DFT results

| formula | space group | system | functional | remark | result |
|---|---|---|---|---|---|
| the gas-phase reaction Nb2I10 → 2 NbI5 | - | - | rev-vdW-DF2//PBE0-D3(BJ) | not checked against measurements | ΔH_diss(298 K) 50.0 kJ mol⁻¹ |
| H-terminated Si(100)-(2×1) (one H per dimer atom) | - | band of the bend of CH bonded to two C and Ru (the 2nd highest in wavenumber of 6 such; one mode per cell) at the reacting site after the step Si-H* + RuCp2 → Si-Ru(C5H5)* + CpH, cell covering 1.2 square nanometres | rev-vdW-DF2 | not checked against measurements; the product may have lower forms | per-cell infrared absorption intensity for light polarized normal to the surface 0.0 km/mol |
| N5Ta3 | Cmcm, orthorhombic | O_N center, 8f position, 3-fold Ta coordination at mean distance 2.01 Å, μ_i set to the elemental phases | HSE06 | not checked against measurements | formation energy with the Fermi level at midgap -3.57 eV; defect charge state q (E_F at midgap) 1 e; formation energy (charge +1, Fermi level at VBM) -4.71 eV |
| a-In–Ga–Zn–O with cation ratio In:Ga:Zn = 4:2:3 | - | Zn atom (bonded to 5 O at 1.99 to 2.17 Å), pristine structure from quench run 2 | r2SCAN | such values missed their lab check; a learned potential made the glass | QCC C_Q for Zn-67 16.8 MHz; asymmetry parameter of the nuclear quadrupole interaction 0.03 |
| the aqueous reaction H2O + H14OSi9 (SMILES O[Si]12[SiH2][SiH]3[SiH2][SiH]([SiH2][SiH]1[SiH2]3)[SiH2]2) → H16O2Si9 (SMILES O[Si]1(O)[SiH2][SiH]2[SiH2][SiH2][SiH2][SiH]([SiH2]2)[SiH2]1) | - | undissociated molecules at 1 mol/L in pure water, no explicit solvent | ωB97M-V/C-PCM//B3LYP-D4 | checked against only a few measurements | Gibbs free energy of reaction at 25 °C -78.6 kJ mol⁻¹ |
| gaseous C6H16F4N2Si (SMILES C[N+]1(C)CC[N+](C)(C)[Si-2]1(F)(F)(F)F) | - | from the crystal with space group P21, 2 formula units per primitive cell | rev-vdW-DF2 | - | total dipole moment 8.03 D; harmonic frequency of the softest vibrational mode 60 cm-1; mean Si-F bond length 1.661 angstrom; mean Si-N bond length 2.144 angstrom |
| low-density a-InGaZnO4 (ρ = 5.53 g/cm³) | - | O atom (bonded to 1 In and 2 Ga; 2.97 Å from the defect) at an O vacancy holding one H (charge +1; as H on metal; the missing O was bonded to 1 In and 2 Ga; nearest metals Ga at 1.7 Å, In at 2.2 Å, Ga at 2.5 Å, Zn at 3.0 Å and Ga at 3.5 Å) | r2SCAN | not checked against measurements; a learned potential made the glass; without the cell's charged background, about 0.2 eV higher per unit of positive charge; with the core hole its sign may differ | O 1s XPS binding energy shift (initial-state approximation) referenced to the mean of all O sites in the defect-free film 0.10 eV; initial-state contribution to the O 1s binding energy shift, referenced to the same atom with no defect present 0.03 eV |
| bond cleavage in Ta(NH)Br2* yielding TaNBr2* + H* on ε-TaN(10-11) terminated by N atoms | - | - | rev-vdW-DF2 | - | TS N···H distance (bond cleavage) 1.36 angstrom; magnitude of the imaginary frequency at the transition state in the rigid-slab approximation 1625 cm-1; net Bader charge of the adsorbate at the transition state -0.56 e; E_ZPE(TS) − E_ZPE(IS) -0.13 eV |